Simulation summary

Formula & Space group & System & Theory & Remark & Result \\
\hline
V3Mo4 & I4/mmm, no. 139 & -0.75% biaxial strain in the (110) plane & PET-OMAD-S (machine-learned potential) & - & E_strain 1.298 meV atom⁻¹; avg. in-plane stress (+ = tension) -2.022 GPa \\
HfZr3Si8 & P-1, no. 2 & - & PET-MAD-S 1.6 (machine-learned potential) & - & average volume per atom 16.6 Å^3/atom \\
La6Al2O & Fm-3m, no. 225 & - & hybrid DFT (HSE06) & - & density of states within about 0.2 eV of the Fermi energy 0.625 states/eV per atom \\
TaV7 & I4/mmm, no. 139 & at 12 GPa & hybrid DFT (HSE06) & - & density of states within about 0.2 eV of the Fermi energy 1.181 states/eV per atom \\
SnTiBr6 & C2/m, no. 12 & - & PET-OMat-S+D3(BJ) (machine-learned potential) & - & average volume per atom 30.7 Å^3/atom \\
AuCoO2 & R-3m, no. 166 & - & DFT (r2SCAN) & doubtful & cell length c 18.26 Å \\
Ag2TcF6 & P-3m1, no. 164 & - & RPA@r2SCAN & - & ΔEf -1.62 eV/atom \\
TaCoRu & P6_3/mmc, no. 194 & - & hybrid DFT (HSE06) & - & average volume per atom 13.4 Å^3/atom \\